Computed values

At the LAK level, RuNiGe<sub>2</sub> in Pmc2<sub>1</sub>, no. 26 (+1.2% (001) biaxial strain) shows a density of states within about 0.2 eV of the Fermi level of 0.219 states/eV per atom.

According to HSE06@PBE, ordered MgSn<sub>0.5</sub>Si<sub>0.5</sub>O<sub>3</sub> in R3, no. 146 (+1.5% [0001] uniaxial strain) has a computed smallest direct gap of 5.362 eV.

At the PBE+D3(BJ) level, GeSSe in P3m1, no. 156 (-1% [11-20] uniaxial strain) shows a mean transverse strain of 0.281 %.

According to PET-MAD-S 1.6+D3(BJ) (machine-learned potential), Ca2WMoO8 in C2 (-3.6% uniaxial strain along [010], other dimensions held) has an energy relative to the unstrained cell of 3.464 meV/atom and a uniaxial stress, positive in tension of -1.995 GPa.

At the PET-OMat-S+D3(BJ) (machine-learned potential) level, ordered Na<sub>0.5</sub>Li<sub>0.5</sub>MgF<sub>3</sub> in Amm2, no. 38 (P = 5 GPa) shows a volume of 9.9 Å³ per atom.

According to PET-OMat-S (machine-learned potential), L12 CuAu<sub>3</sub> has a formation energy of -0.03 eV per atom. Measurements on CuAu3 (phase not stated) find a formation enthalpy of -16.1 kJ/mol, or -0.0417 eV/atom (298 K).

According to RPBE, Li<sub>2</sub>PdIn in F-43m, no. 216 (+1% [111] uniaxial strain) has a density of states at the Fermi level of 0.394 states/eV per atom, a mean Fermi velocity of 8.568 10⁵ m/s, an energy relative to the unstrained cell of 0.487 meV/atom and a uniaxial stress, positive in tension of 0.881 GPa.

According to SevenNet-l3i5 (machine-learned potential), In3Sb2As in C222 has a formation energy of -0.15 eV per atom.